Calculated properties

We ran r²SCAN on Pb2ZrSnO6 in Pmm2 and found that its CBM effective mass is 0.35 mₑ.
When WC-type NbN in P-6m2 (-2.4% biaxial strain in the (10-10) plane) is calculated with LDA, the density of states within about 0.2 eV of the Fermi energy is 0.128 states/eV per atom, the energy relative to the unstrained structure is 31.64 meV per atom and the avg. in-plane stress (+ = tension) is -20.24 GPa.
When SbGa3N4 in Pm is calculated with GFN1-xTB (tight binding), the lowest optical phonon frequency at Γ (imaginary shown as negative) is 64.13 1/cm.
We ran PBEsol on Hf$_{2}$N$_{2}$O in Cm (+6.75% shear strain between [010] and [100]) (remark: doubtful) and found that its directional harmonic mean hole mass ⟨1/m$_{h}$*⟩⁻¹ is 1.167 mₑ.
When SnMg$_{2}$O$_{3}$ in Immm is calculated with PBE, the heat of formation is -1.92 eV per atom.
We ran HSE06@PBE on Ge$_{2}$Sb$_{2}$S$_{5}$ in Cm and found that its calculated band-gap energy is 0.45 eV.
When InGa2AlO6 in Cm (+0.5% biaxial strain in the (001) plane) is calculated with PBE, the energy relative to the unstrained structure is 0.432 meV per atom and the avg. in-plane stress (+ = tension) is 1.472 GPa.
We ran PBEsol on Ti$_{5}$HfN$_{6}$ in P-6m2 and found that its ρ is 7.153 g/cm3, its average nearest-neighbour interatomic distance is 2.128 Å, its lattice parameter a is 2.956 Å, its unit-cell parameter c is 15.39 Å and its average Ti-site bond length (6 nearest neighbors) is 2.123 Å.
When Ga$_{4}$P$_{2}$AsSb in P1 (on the lattice of In4P2AsSb) is calculated with PBEsol (remark: without LO-TO splitting), the highest optical phonon frequency at Γ is 270 1/cm.
We ran MACE-MPA-0 (machine-learned potential) on Zr2CoAuSn2 in R3m and found that its heat of formation is -0.55 eV per atom.
When η-Sn$_{4}$Au in Ccce (-2.25% biaxial strain in the (001) plane) is calculated with PBEsol, the maximum distance from Sn to its first-shell neighbors is 2.999 Å and the lattice strain perpendicular to the (001) planes is 2.200 %.
We ran LDA on BaMo2As2 in I4/mmm and found that its density of states within about 0.2 eV of the Fermi energy is 0.696 states/eV per atom.
We ran PBEsol on ordered InAl0.5Ga0.5O3 in R3, rhombohedral ((0001) plane strained biaxially by +1.6%) and found that its volume is 11.1 Å³/atom.
When AlInCu$_{2}$O$_{4}$ in P-3m1 (-1.6% biaxial strain in the (0001) plane) is calculated with PBEsol, the volume is 11.5 Å³/atom.
When HfP in Fm-3m is calculated with PET-OMat-S (machine-learned potential), the polycrystalline shear modulus in the Voigt-Reuss-Hill approximation is 74.23 GPa, the Young's modulus E in the Hill approximation is 189.1 GPa, the C$_{11}$ is 342.7 GPa, the C$_{12}$ is 37.34 GPa, the C$_{44}$ is 43.70 GPa and the isotropic Poisson ratio (VRH) is 0.274.
We ran PBEsol on Al$_{4}$GaP$_{5}$ in R3m and found that its lowest optical phonon frequency at Γ (imaginary shown as negative) is 63.13 1/cm, its ε$_{∞}$ (isotropic average) is 8.739, its polarization-averaged long-wavelength refractive index is 2.956 and its extraordinary minus ordinary refractive index is -0.009.
When berlinite (AlPO$_{4}$) (on the lattice of GaPO4) is calculated with HSE06@PBE, the calculated band-gap energy is 7.67 eV. Experimentally, unstrained AlPO4 (phase not stated) has an optical gap of 8.1 eV.
When MoW$_{3}$Se$_{8}$ in Imm2 (+1.5% uniaxial strain along [001]) is calculated with rVV10, the lattice parameter a is 3.343 Å, the cell parameter along the b axis is 26.25 Å, the unit-cell parameter c is 5.895 Å, the ρ is 8.210 g/cm3, the average nearest-neighbour interatomic distance is 2.572 Å and the minimum distance from W to its nearest neighbors is 2.573 Å.
We ran LDA on AlB$_{3}$N$_{2}$Sb$_{2}$ in P3m1 and found that its volume is 14.2 Å³/atom.
We ran B3LYP on Al$_{2}$NP in P3m1 (+2% biaxial strain in the (0001) plane) and found that its calculated direct gap E$_{g}$,dir is 1.085 eV.
We ran PBE+U on CuMn$_{3}$P$_{2}$O$_{9}$ in P-1 and found that its heat of formation is -2.26 eV per atom.
We ran PBE on Cd2BiTaO6 in R-3 and found that its bulk modulus is 141 GPa.
We ran PBEsol on PbGeBr4 in C2/m (remark: doubtful) and found that its CBM effective mass is 0.37 mₑ.
We ran PBE on ZnW$_{6}$SiSe$_{6}$ in P-6 (at 6 GPa) and found that its volume strain ε$_{V}$ is -10.24 %.